DFT results

* InSbGeTe$_{4}$ (R3m, rhombohedral): r2SCAN+rVV10 (remark: doubtful: the gap is so narrow that the bands may be inverted) hole mass (harmonic mean over directions) 0.271 m_e
* Fe$_{2}$Co$_{2}$Pd(101) slab (I4/mmm, tetragonal), 10.9 Å slab: r2SCAN meta-GGA surface energy 2.29 J/m²
* Rh4SiP (R-3m), As substituting for P, 1 in 4: r2SCAN+D3(BJ)-ATM density of states within about 0.4 eV of the Fermi level 0.505 states/eV per atom
* BiSbTe$_{3}$ (R3m, rhombohedral), nanosheet, N = 3 layers: r2SCAN+D3(BJ) (remark: doubtful) ionization energy 5.05 eV
* BeCd4S5 (I-4): DFT (PBEsol) electron effective mass 0.16 electron masses
* NbVMo3 (Cmcm), (001) surface, 4.4 Å film: HSE06 hybrid DFT density of states within about 0.2 eV of the Fermi level 0.699 states/eV per atom
* HfZr$_{2}$Cr$_{2}$N$_{5}$ (C2/m, monoclinic), neutral Zr-site vacancy, 30 atoms per supercell: PBEsol+DMFT largest lasting moment of a d shell in the paramagnet 2.670 μB, largest instantaneous moment of a d shell 2.994 μB
* Ta2Zn3Al3 (Pmmm), neutral Al-on-Ta antisite, 32-atom cell: HISS density of states within about 0.4 eV of the Fermi level 0.242 states/eV per atom
* IrIn$_{2}$O$_{6}$ (Pnnm, orthorhombic), neutral F interstitial, 36 atoms per supercell: SOGGA density of states within about 0.4 eV of the Fermi level 0.526 states/eV per atom
* Ru$_{4}$PdSi$_{5}$(101) slab (P4/mmm, tetragonal), 11.4 Å slab: r2SCAN meta-GGA mean distance to the nearest neighbour 2.403 Å, distance between the film's outermost nuclei 12.06 Å, shortest distance between two atoms 2.287 Å
* Zr7C3N4 (C2/m): r2SCAN meta-GGA lattice constant a 5.688 Å, lattice constant b 3.285 Å, lattice constant c 18.84 Å
* MgTiZn (P4/nmm), (100) surface, 7.9 Å film: r2SCAN+D3(BJ) work function 3.57 eV
* Au2Cu3InSn6 (Cm), neutral Sn vacancy (next to 4 Cu), 36-atom cell: r2SCAN meta-GGA mean outward shift of the defect site's first shell of neighbours -0.075 Å, largest shift of a host atom 2.656 Å
* RuCu$_{5}$(100) slab (C2/m, monoclinic), 7.7 Å slab: optB88-vdW work function 4.95 eV
* AgSb$_{3}$ (R$\bar{3}$m, rhombohedral): HSE06 hybrid DFT density of states within about 0.4 eV of the Fermi level 0.423 states/eV per atom
* delafossite CuInO2 (R-3m), Ir substituting for Cu, 1 in 13: r2SCAN meta-GGA substitution energy 2.68 eV
* InAl$_{4}$GaSe$_{5}$S (Cm, monoclinic): PET-OMAD-S+D3(BJ) (machine-learned potential) volume 23.4 Å³ per atom
* Rb$_{2}$NbSeCl$_{5}$ (I4mm, tetragonal), neutral Nb-site vacancy, 36-site supercell, all Δμ = 0 relative to the elemental phases: DFT (PBEsol) formation energy 4.68 eV
* Ta$_{2}$NbN$_{3}$ (Amm2, orthorhombic), neutral Ta antisite on the Nb site, 30-site supercell, all Δμ = 0 relative to the elemental phases: r2SCAN meta-GGA formation energy 0.07 eV
* Na$_{2}$ThAg$_{2}$Se$_{4}$(001) slab (C2/m, monoclinic), 20.8 Å slab: HSE06 hybrid DFT calculated smallest direct gap 2.070 eV
* Sn$_{2}$NiF$_{6}$ (P$\bar{3}$, trigonal): HSE06 hybrid DFT formation energy -2.25 eV per atom
* VTaC2 (P4mm), neutral V-on-Ta antisite (site 2 of 3), 48-atom cell, from the pure elements: r2SCAN+rVV10+SOC (remark: doubtful: it includes the strain energy of another functional's geometry) formation energy 0.32 eV
* Cs2AuBi (Cmcm), Te substituting for Bi, 1 in 8: DFT (PBEsol) (remark: doubtful) net spin moment of the cell 0.242 μB, largest spin moment on one atom 0.016 μB
* Ba$_{2}$AlTe$_{4}$ (P2$_{1}$/m, monoclinic), I incorporated on the Te sublattice (site 1 of 3), substituted fraction x = 1/16: r2SCAN meta-GGA lattice constant a 8.081 Å, lattice constant b 7.012 Å, lattice constant c 9.839 Å, mean distance from the doped site to its nearest neighbour 2.750 Å, change in volume per atom 1.506 %
* W$_{2}$B$_{3}$(100) slab (Imm2, orthorhombic), 12.1 Å slab: HISS work function 5.08 eV
* ScZrRuCo(110) slab (F$\bar{4}$3m, cubic), 8.9 Å slab: DFT (PBEsol) surface energy 2.11 J/m²
* NiS$_{2}$(100) slab (Pnnm, orthorhombic), 9.0 Å slab: r2SCAN meta-GGA work function 5.21 eV
* CoNiW$_{2}$P$_{4}$ (P$\bar{3}$m1, trigonal), neutral Ni antisite on the Co site, 32 atoms per supercell: DFT-LDA density of states within about 0.4 eV of the Fermi level 0.324 states/eV per atom
* Y$_{3}$CuSiS$_{7}$ (P6$_{3}$, hexagonal), Te incorporated on the S sublattice (site 1 of 3), substituted fraction x = 1/28: HSE06 hybrid DFT calculated widest gap near the Fermi level 2.764 eV, calculated gap between filled and empty levels 2.764 eV
* CaMnF6 (P312), neutral F vacancy, 24-atom cell: DFT (PBEsol) net spin moment of the cell 10 μB, largest spin moment on one atom 3.219 μB
* Sr$_{3}$Ti$_{2}$O$_{6}$ (I4/mmm, tetragonal), N incorporated on the O sublattice (next to 1 Ti), with 16.7% nitrogen: DFT-LDA density of states within about 0.4 eV of the Fermi level 0.304 states/eV per atom
* LaPd$_{3}$In$_{2}$ (P6$_{3}$/mmc, hexagonal): HSE06 hybrid DFT bulk modulus 97 GPa